First-principles data

Formula, Symmetry, Case, Functional, V/N [A^3/atom]
orthorhombic MgSiN2, Pna21, +2.25% isotropic strain within the (100) plane, r²SCAN+D4, 10.8